Simulation summary

Q: What does transition-state theory on rev-vdW-DF2//r2SCAN+rVV10 give for the etch step (*Si)2(*SiH)SiH + CF3(g) → (*Si)2(*SiH)Si• + CHF3(g) (CF3• taking H) on (2×1)-reconstructed Si(100) surface with each dimer atom capped by a single H (1.18 nm² surface cell) (remark: r2SCAN+rVV10 missed its lab check on barriers; semilocal DFT tends to lower or remove radicals' barriers)?
A: The common logarithm of the rate in s⁻¹ per empty site for crossing the barrier from the gas at 1 Torr and 250 °C is 4.3 and the common logarithm of the rate in s⁻¹ per empty site for crossing the barrier from the gas at 1 Torr and 600 °C is 3.9.

Task: estimate the transition-state theory on HSE06-D3(BJ)//r2SCAN+rVV10 result for the reaction O-Mg(C5H5)* + H2O2 → O-Mg(OOH)* + CpH (co-reactant's ligand exchange; following O-H* + MgCp2 → O-Mg(C5H5)* + CpH; the grafted Mg is bonded to one O and one OH of the surface) on (101)-oriented alpha-cristobalite SiO2 with a silanol number of 4.9 OH/nm2 (all single silanols) (1.63 nm² supercell) (remark: r2SCAN+rVV10 missed its lab check on barriers; a lower path may exist; the products lie above the transition state).
Answer: log_10 r for barrier crossing from the gas phase (r in s⁻¹ per unoccupied site, p = 1 Torr, T = 300 °C) 4.8, log_10 r for barrier crossing from the gas phase (r in s⁻¹ per unoccupied site, p = 1 Torr, T = 400 °C) 4.4, common logarithm of the rate coefficient in s⁻¹ for reaction from the adsorbed state at T = 100 °C 7.8, common logarithm of the rate coefficient in s⁻¹ for reaction from the adsorbed state at T = 200 °C 8.8, common logarithm of the rate coefficient in s⁻¹ for reaction from the adsorbed state at T = 300 °C 9.5 and common logarithm of the rate coefficient in s⁻¹ for reaction from the adsorbed state at T = 400 °C 10.0